Simulation summary

Within HSE, In-for-Si substitution near the interface of a-SiO2 capping a-InGaZnO4 (model 2) (z = 5.7 Å into a-SiO2 (z = 0 at interface 1), bonding neighbors: 4 O) (remark: one site in one model; involves a charge at which the stack's own anions bond to each other; this method missed its lab check) is found to have an effective correlation energy U (charge 0) of 0.34 eV.
The band of the symmetric Si-O stretch of O bonded to two Si (mixed with the symmetric Si-C stretch of CH3 bonded to Si; one mode per cell) at the reacting site after the step O-H* + SiMe3(NMe2) → O-SiMe3* + HNMe2 on Si(111) slab bearing a single chemisorbed OH on every top-layer atom (1.2 nm² surface cell) was studied in rev-vdW-DF2 (remark: an idealized termination; the product may have lower forms), where its harmonic wavenumber equals 504 cm-1.
SiH3Cl on Si-precovered (11.8 nm⁻²), Si-terminated TaSi2(10-12) (supercell area of 1.53 nm²) was studied in RPBE//rev-vdW-DF2 (remark: the same calculation in rev-vdW-DF2 missed its lab check on clean surfaces), where its adsorption energy (negative if bound) equals 0.26 eV.
Within PBE0-D3(BJ)/SMD//B3LYP-D4 with no outer waters, the aqueous conversion of [Sr(C6H4O2)(OH)(H2O)6]⁻ (distorted capped square antiprismatic, singlet, ligand bound by 2 phenolic O) to [Sr(C6H4O2)(OH)(H2O)4]⁻ (capped trigonal prismatic, singlet, ligand bound by 2 phenolic O) (balanced by liquid water; ligand, in any protonation state: catecholate) (remark: not checked against measurements) is found to have a standard Gibbs energy change at 25 °C of 6.7 kJ/mol.